Calculated properties

## SnCdCl4 [P2/m]
HSE06 results
calculated bandgap: 3.73 eV

## C2H4CdIN5 [P21/c]
r2SCAN+rVV10 results
calculated bandgap: 3.58 eV

## PdBr4Cl [P-1]
HSE06 results
calculated bandgap: 1.45 eV

## Ag5PSe6 [C2/m]
r2SCAN results
calculated bandgap: 0.00 eV

## Cu3TeS3F [R3m]
HSE06 results
calculated bandgap: 1.38 eV

## CsB7O10(OH)2 [C2/c]
HSE06 results
calculated bandgap: 7.69 eV

## Mg4SnGe [R-3m]
HSE06 results
calculated bandgap: 0.27 eV

## CrCo3Ni2 [C2/m]
r2SCAN results
calculated bandgap: 0.00 eV

## alpha-CaAlF5 [C2/c]
GW (G0W0 from r2SCAN) results
calculated bandgap: 12.40 eV

## L21 AlNi2Sc
r2SCAN results
calculated bandgap: 0.00 eV

## Au2Ag9La3 [Immm]
r2SCAN results
calculated bandgap: 0.00 eV

## Zn3KRb4F12 [Im-3m]
HSE06 results
calculated bandgap: 0.00 eV

## PaLiK2S4 [P2/m]
HSE06 results
calculated bandgap: 2.88 eV

## Sr2IrSn6 [Amm2]
r2SCAN results
calculated bandgap: 0.00 eV

## UCuNaSe4 [P2_1/m]
r2SCAN results
calculated bandgap: 0.00 eV

## Ca5V3O12Cl [P63/m]
HSE06 results
calculated bandgap: 5.39 eV